First-principles data

* Al₅Ni₄Ru (space group C2/m), (100) surface plane, 5.9-Å-thick slab: r2SCAN mean distance to the nearest neighbour 2.396 Å, distance between the film's outermost nuclei 4.673 Å, shortest distance between two atoms 2.304 Å
* MgBi2Te4 (space group R-3m), sheet, 1 layer: HSE06+D3 mean distance to the nearest neighbour 2.999 Å, height between the outermost atoms 10.82 Å, lattice constant a 4.324 Å
* InZnNiTi (space group F4̄3m), (110) surface plane, 4.4-Å-thick slab: r2SCAN mean distance to the nearest neighbour 2.548 Å, distance between the film's outermost nuclei 3.125 Å, shortest distance between two atoms 2.422 Å
* Pt₄MoNb (space group Pmmm), (110) surface plane, 4.5-Å-thick slab: r2SCAN mean distance to the nearest neighbour 2.610 Å, distance between the film's outermost nuclei 2.337 Å, shortest distance between two atoms 2.505 Å
* Au₆Ba₂Ge₃ (space group P6̄2m), (101̄0) surface plane, 6.8-Å-thick slab: r2SCAN mean distance to the nearest neighbour 2.674 Å, distance between the film's outermost nuclei 4.833 Å, shortest distance between two atoms 2.527 Å
* GaCuBeSe₃ (space group Cm), (010) surface plane, 7.7-Å-thick slab: HSE06 mean distance to the nearest neighbour 2.258 Å, distance between the film's outermost nuclei 6.343 Å, shortest distance between two atoms 2.154 Å
* platinum disulfide (PtS₂) (space group Fd3̄m), (001) surface plane, 10.0-Å-thick slab: r2SCAN mean distance to the nearest neighbour 2.342 Å, distance between the film's outermost nuclei 7.299 Å, shortest distance between two atoms 2.280 Å
* Hf2CN4 (space group P-3m1), (10-11) surface, 8.5 Å film: HSE06 mean distance to the nearest neighbour 1.705 Å, distance between the film's outermost nuclei 7.239 Å, shortest distance between two atoms 1.218 Å
* Hf2SnS4Se2 (space group Cm), sheet, 1 layer: HSE06+D3 mean distance to the nearest neighbour 2.543 Å, height between the outermost atoms 3.183 Å, lattice constant a 3.667 Å, lattice constant b 19.23 Å
* Cu₂Ti₃O (space group P4₁32), (001) surface plane, 8.3-Å-thick slab: r2SCAN mean distance to the nearest neighbour 2.142 Å, distance between the film's outermost nuclei 7.458 Å, shortest distance between two atoms 1.895 Å
* Al₃CuY₂ (space group Cm), (010) surface plane, 8.9-Å-thick slab: r2SCAN mean distance to the nearest neighbour 2.690 Å, distance between the film's outermost nuclei 6.955 Å, shortest distance between two atoms 2.458 Å
* AlIn₂La₆ (space group P6̄2m), (101̄0) surface plane, 21.9-Å-thick slab: r2SCAN mean distance to the nearest neighbour 3.269 Å, distance between the film's outermost nuclei 20.25 Å, shortest distance between two atoms 3.193 Å
* orthorhombic perovskite NbSrO₃, (001) surface plane, 8.5-Å-thick slab: r2SCAN mean distance to the nearest neighbour 2.076 Å, distance between the film's outermost nuclei 7.643 Å, shortest distance between two atoms 1.845 Å
* PbBa₂ (space group Pnma), (001) surface plane, 10.6-Å-thick slab: r2SCAN mean distance to the nearest neighbour 3.571 Å, distance between the film's outermost nuclei 9.400 Å, shortest distance between two atoms 3.475 Å
* Hf5TaC6, (010) film, about 15 Å thick ({110} on the underlying cubic axes), with B for the outermost C: PBEsol mean distance to the nearest neighbour 2.166 Å, height between the outermost atoms 13.59 Å, distance from a replaced site to the nearest atom of the rest of the film 2.290 Å
* Zr₃As₂, (001)-oriented slab, ~10 Å thick, outermost Zr replaced by Hf: PBEsol mean distance to the nearest neighbour 2.688 Å, height between the outermost atoms 8.845 Å, distance from a replaced site to the nearest atom of the rest of the film 2.684 Å
* In₈Co (space group P6̄2m), (101̄0) surface plane, 6.7-Å-thick slab: r2SCAN mean distance to the nearest neighbour 2.810 Å, distance between the film's outermost nuclei 4.908 Å, shortest distance between two atoms 2.669 Å
* AlNiPdTi (space group F4̄3m), (110) surface plane, 6.4-Å-thick slab: r2SCAN mean distance to the nearest neighbour 2.524 Å, distance between the film's outermost nuclei 4.312 Å, shortest distance between two atoms 2.430 Å
* hafnium triselenide (HfSe₃) (space group P2₁/m), two-dimensional (2D) nanosheet, 3 layers thick: HSE06+D3 mean distance to the nearest neighbour 2.520 Å, height between the outermost atoms 25.23 Å, mean spacing of the layers 9.544 Å
* SnInZr (space group Cmcm), (001) surface plane, 6.2-Å-thick slab: r2SCAN mean distance to the nearest neighbour 2.968 Å, distance between the film's outermost nuclei 4.367 Å, shortest distance between two atoms 2.898 Å
* ordered In₀.₂Al₀.₈P (space group I4̄), (100) surface plane, 17.5-Å-thick slab: HSE06 mean distance to the nearest neighbour 2.384 Å, distance between the film's outermost nuclei 16.69 Å, shortest distance between two atoms 2.331 Å
* ordered Hf₀.₆Zr₀.₄S₀.₄Se₁.₆ (space group Cm), two-dimensional (2D) nanosheet, 1-layer: r2SCAN+D3(BJ) mean distance to the nearest neighbour 2.622 Å, height between the outermost atoms 3.308 Å, lattice constant a 3.753 Å, lattice constant b 32.42 Å
* ordered Cd₀.₆Zn₀.₄Se₀.₄Te₀.₆ (space group R3m), (112̄0) surface plane, 4.4-Å-thick slab: HSE06 mean distance to the nearest neighbour 2.565 Å, distance between the film's outermost nuclei 3.009 Å, shortest distance between two atoms 2.409 Å
* ScGeBiTe₄ (space group R3m), two-dimensional (2D) nanosheet, 2 layers thick: rev-vdW-DF2 mean distance to the nearest neighbour 2.965 Å, height between the outermost atoms 24.56 Å, mean spacing of the layers 13.84 Å
* Mo5Se9Te (space group Cm), sheet, 2 layers: r2SCAN+D3(BJ) mean distance to the nearest neighbour 2.537 Å, height between the outermost atoms 10.23 Å, mean spacing of the layers 6.617 Å
* MoFe2B4 (space group Immm), (001) surface, 6.3 Å film: PBEsol mean distance to the nearest neighbour 1.942 Å, distance between the film's outermost nuclei 4.561 Å, shortest distance between two atoms 1.796 Å
* Mn₂YGeSi, (100)-oriented slab, ~8 Å thick, outermost Mn replaced by Re: PBEsol mean distance to the nearest neighbour 2.499 Å, height between the outermost atoms 6.830 Å, distance from a replaced site to the nearest atom of the rest of the film 2.390 Å
* anti-CdCl2-type diyttrium carbide, (101̄1) surface plane, 12.2-Å-thick slab: r2SCAN mean distance to the nearest neighbour 2.418 Å, distance between the film's outermost nuclei 10.73 Å, shortest distance between two atoms 2.344 Å
* Al₂CuCo (space group Fm3̄m), (110) surface plane, 8.2-Å-thick slab: r2SCAN mean distance to the nearest neighbour 2.447 Å, distance between the film's outermost nuclei 6.277 Å, shortest distance between two atoms 2.384 Å
* GaNiPtRh (space group F4̄3m), (110) surface plane, 8.4-Å-thick slab: PBEsol mean distance to the nearest neighbour 2.526 Å, distance between the film's outermost nuclei 6.516 Å, shortest distance between two atoms 2.494 Å
* Be3ZnO4 (space group I-42m), (100) surface, 8.0 Å film: HSE06 mean distance to the nearest neighbour 1.604 Å, distance between the film's outermost nuclei 7.760 Å, shortest distance between two atoms 1.466 Å
* Sn₆Au₃Ni₂Co (space group C2/m), (100) surface plane, 12.7-Å-thick slab: r2SCAN mean distance to the nearest neighbour 2.600 Å, distance between the film's outermost nuclei 11.76 Å, shortest distance between two atoms 2.519 Å